DFT results

gallium orthoniobate in C2/m; r2SCAN meta-GGA; calculated direct band gap 4.31 eV
Ag2RbF7 in C2/c; r2SCAN meta-GGA; calculated direct band gap 1.46 eV